First-principles data

Q: What does HSE06-D3(BJ)//r²SCAN+rVV10 give for the reaction O-H* + HfCp(NMe2)3 → O-Hf(C5H5)(NMe2)2* + HNMe2 (HfCp(NMe2)3 = (cyclopentadienyl)tris(dimethylamido)hafnium) at a full inhibitor layer of butylphosphonic acid (bound by BuPO3H2 + OH* → PC4H10O3* + H2O; 3.4 per nm²) on amorphous SiO2 surface bearing 4.1 OH groups per nm² (surface cell area 1.45 nm²) (remark: not checked against measurements; from a constrained structure, not a true saddle; one patch of a glass that a learned potential made; the slab has a lower form; the true top may be higher)?
A: The E_TS − E(separated reactants) is 1.84 eV, the activation barrier from the adsorbed state is 2.70 eV and the TS energy on the inhibited surface relative to that on the uninhibited surface, each at its best site is 3.50 eV.

Task: estimate the r²SCAN+rVV10 result for the reaction Ru(dmbd)(CO)3 → C9H9O3Ru* + H* (by C-H scission; Ru(dmbd)(CO)3 = tricarbonyl(2,3-dimethylbutadiene)ruthenium) at a full inhibitor layer of butanethiol (bound by BuSH → C4H9S* + ½ H2; 5.7 per nm²) on clean (0001) facet of Ru (surface cell area 1.57 nm²) (remark: not checked against measurements; a structure isn't fully relaxed; from a constrained structure, not a true saddle).
Answer: E_TS − E(separated reactants) 6.39 eV, activation barrier from the adsorbed state 6.89 eV and TS energy on the inhibited surface relative to that on the uninhibited surface, each at its best site 10.24 eV

Task: estimate the HSE06-D3(BJ)//r²SCAN+rVV10 result for the reaction N-H* + HfCl4 → N-HfCl3* + HCl at a full inhibitor layer of 1,2,4-triazole (bound by triazole + NH2* → C2H2N3* + NH3; 3.4 per nm²) on amorphous Si3N4 film surface with NH2 and NH site densities of 4.3 and 4.3 nm⁻², respectively (surface cell area 1.16 nm²) (remark: not checked against measurements; its edge-sharing tetrahedra may be unusually reactive; one patch of a glass that a learned potential made; the slab has a lower form).
Answer: E_TS − E(separated reactants) 0.33 eV, activation barrier from the adsorbed state 1.94 eV, TS energy on the inhibited surface relative to that on the uninhibited surface, each at its best site 1.83 eV, E(adsorbed products) − E(separated reactants) -0.24 eV and overall reaction energy, separated reactants to separated products 0.12 eV